DFT (r2SCAN) gives an O atom (bonded to 2 Ga and 1 Zn; 3.79 Å from the defect) at interstitial H (charge -1; as a hydroxyl; nearest metals Zn at 2.5 Å, Zn at 2.5 Å, In at 2.6 Å, Ga at 2.7 Å and Ga at 2.9 Å) in InGaZnO4 (amorphous, low density, 5.53 g/cm³) (remark: such values missed their lab check; a learned potential made the glass; metals trap two of the electrons, and in HSE06 such forms are almost never as stable as charge +1) a quadrupole coupling C_Q of ¹⁷O of 6.25 MHz and a field-gradient asymmetry η of 0.29.
rev-vdW-DF2 predicts that CH3CH2C adsorbed on the Al-terminated RuAl(100) surface has a shortest bond from adsorbate C to surface Al of 1.96 Å, a shortest bond from adsorbate C to surface Ru of 2.45 Å, a longest C-C bond length within the adsorbate of 1.53 Å and a longest C-H bond length within the adsorbate of 1.13 Å.
hybrid DFT (HSE06) predicts that a substitutional Se impurity at the O site in monoclinic HfO2 (P2_1/c) (on the O site with 3 Hf neighbours at a mean 2.08 Å, net spin 0 μB at charge +6 and 1 μB at charge +5, in a metastable form at charge +5) (remark: it has rearranged away from the named sites; one charge is never the lowest (negative U); an unsure charge correction; such values missed their lab check) has an emission width at 0 K (electron capture at charge +6) of 0.48 eV.
DFT (r2SCAN) gives interstitial H near the interface of amorphous Al2O3 on amorphous InGaZnO4 (1.7 Å into the amorphous InGaZnO4 from interface 2, bonded to 1 O at charge +1, bonded to 1 In at charge -1, Fermi level at the VBM of amorphous InGaZnO4, against H2 molecules) (remark: one site in one model; not checked against measurements) a formation energy (charge +1) of -2.05 eV and a formation energy (charge -1) of 2.73 eV.
BEEF-vdW on rescaled rev-vdW-DF2 geometries gives F incorporated interstitially just under the mixed Al–Co termination of CoAl(110) (1.5 F atoms/nm², most stable site up to 2.15 Å deep) (remark: the same calculation in rev-vdW-DF2 missed its lab check on pure metals) an absorption energy (F taken from gaseous HF minus ½ H2, negative if exothermic) of 3.20 eV and an energy relative to F on the surface of 4.11 eV.
a collision-limit estimate on ωB97M-V//PBE0-D3(BJ) predicts that the gas-phase reaction BCl2(dmp) → BCl2 + dmp (dmp: 3-dimethylaminopropyl) (remark: not checked against measurements) has a log10 of an upper bound on the high-pressure rate constant in s⁻¹ (200 °C) of -37.7, a log10 of an upper bound on the high-pressure rate constant in s⁻¹ (300 °C) of -27.3 and a log10 of an upper bound on the high-pressure rate constant in s⁻¹ (400 °C) of -20.0.
LAK on r²SCAN geometries gives an O atom (bonded to 2 In and 1 Ga; 2.96 Å from the defect) at an O vacancy holding one H (charge -1; as H on metal; the missing O was bonded to 2 In and 1 Ga; nearest metals Ga at 2.0 Å, In at 2.7 Å, In at 3.0 Å, In at 3.1 Å and In at 3.4 Å) in a-InGaZnO (In:Ga:Zn = 10:1:1) (remark: such values missed their lab check; a learned potential made the glass; it may ionize in a larger cell; metals trap two of the electrons, and in HSE06 such forms are almost never as stable as charge +1; includes a lasting rearrangement of the glass) a quadrupole coupling C_Q of ¹⁷O of 4.61 MHz.
HSE06-D3(BJ)//r²SCAN+rVV10 predicts that the etch step (*O)3Si(NH2) + H2O(g) → (*O)2Si(NH2)(OH) + *OH (H2O breaking the Si-O back bond) on α-cristobalite SiO2(101) surface with 4.9 single silanols/nm² (1.63 nm² cell) (remark: not checked against measurements) has an adsorption energy before reaction (negative if bound) of -0.57 eV, a reaction energy (from the separated reactants to the product) of 0.54 eV and a reaction energy (from the separated reactants to the product, at the best site found) of -0.09 eV.
RPBE//rev-vdW-DF2 predicts that HF* on W(110) (remark: the same calculation in rev-vdW-DF2 missed its lab check) has an adsorption energy (negative if bound) of -0.04 eV.
ωB97M-V/SMD//B3LYP-D4 predicts that the acid hydrolysis reaction [PH(O)2–F]⁻(aq) + H3O⁺(aq) (P–F cleavage) (3 further explicit waters, etchant at 1 mol/L, associative path) (remark: this method missed its lab check; probably too high, as the hydronium must stay beside the bond) has a Gibbs energy barrier at 25 °C (largest rise from the reactants or any minimum reached first) of 88.2 kJ/mol, a log10 of the Eyring rate per bond in s⁻¹ (25 °C, 1 mol/L of etchant) of -2.7 and a log10 of the second-order Eyring rate constant per bond in L mol⁻¹ s⁻¹ (25 °C, dilute limit) of -2.7.
rev-vdW-DF2 predicts that the loss of one H atom from adsorbed CH3CHCH2 to the Rh(211) surface, leaving CH2CHCH2* and H* has a C-H distance in the transition state (breaking bond) of 1.38 Å, a magnitude of the transition state's imaginary frequency (rigid slab) of 503 cm-1, a net Bader charge on the adsorbate in the transition state of -0.04 e and a zero-point correction to the forward barrier of -0.11 eV.
r²SCAN + Boltzmann transport with a constant mean free path gives MAX-phase Ti2GaC (r2SCAN structure) (remark: this method missed its lab check; the mean Hall coefficient's sign depends on the scattering that is assumed; the bands' parts of the mean Hall coefficient nearly cancel, so unequal scattering could change even its sign; so anisotropic that a polycrystal's value can lie far from the mean) an ordinary weak-field Hall coefficient at 295 K (negative if electron-like) (field along a) of 0.351 ×10⁻¹⁰ m³/C, an ordinary weak-field Hall coefficient at 295 K (negative if electron-like) (field along c) of 2.07 ×10⁻¹⁰ m³/C and an ordinary weak-field Hall coefficient at 295 K (negative if electron-like) (averaged over directions) of 0.925 ×10⁻¹⁰ m³/C.
HSE06 on r²SCAN geometries predicts that an O atom (bonded to 3 Ga; 3.90 Å from the defect) at interstitial H (charge +1; as a hydroxyl; nearest metals Ga at 2.5 Å, Ga at 2.5 Å, Ga at 2.7 Å, Ga at 3.3 Å and Ga at 3.5 Å) in amorphous InGaO_x (In/Ga = 1/2) (remark: such values missed their lab check; a learned potential made the glass) has a quadrupole coupling C_Q of ¹⁷O of 4.94 MHz.
optB88-vdW//rev-vdW-DF2 gives the reaction Ti(CH3)2Cp2(g) + 3 Al(CH3)3(g) → Al3Ti(s) + 21/5 CpH(g) + 89/10 H2(g) (remark: this method missed its lab check, putting depositions too far uphill) an electronic reaction energy of 6.73 eV, a reaction free energy with each gas at 1 bar (200 °C) of 1.04 eV, a reaction free energy with each gas at 1 bar (300 °C) of 0.15 eV and a reaction free energy with each gas at 1 bar (400 °C) of -0.74 eV.
PBEsol on HSE06 geometries predicts that C on O's site with added H (charge +4; spin moment 1 μB; 1.0 Å into the amorphous InGa3Zn2O8 from the interface; nearest its centre are O at 1.2 Å, O at 1.9 Å and C at 2.0 Å) in a stack of amorphous HfO2 on an amorphous InGa3Zn2O8 substrate (remark: atoms' shifts narrowly missed their lab check; one small model of the interface; includes a wider rearrangement of the stack; atoms move off their sites; a lower structure may be missing) has an initial-state O 1s binding-energy shift caused by the defect (one atom 1.2 Å from the defect's centre) of 3.60 eV, an initial-state O 1s binding-energy shift caused by the defect (one atom 1.9 Å from the defect's centre) of 1.08 eV, an initial-state Zn 2p binding-energy shift caused by the defect (one atom 2.4 Å from the defect's centre) of 0.76 eV, an initial-state Ga 2p binding-energy shift caused by the defect (one atom 2.5 Å from the defect's centre) of 0.81 eV, an initial-state Zn 2p binding-energy shift caused by the defect (one atom 2.9 Å from the defect's centre) of 1.17 eV and an initial-state In 3d binding-energy shift caused by the defect (one atom 3.1 Å from the defect's centre) of 0.67 eV.
ωB97M-V//PBE0-D3(BJ) gives the gas-phase reaction In(OSiMe3)3 → In(OSiMe3)2 + OSiMe3 (remark: not checked against measurements) a bond dissociation enthalpy at 298 K of 369.8 kJ/mol, a Gibbs energy of reaction at 298 K and 1 bar of 308 kJ/mol, a Gibbs energy of reaction at 500 K and 1 bar of 263 kJ/mol and a Gibbs energy of reaction at 700 K and 1 bar of 218 kJ/mol.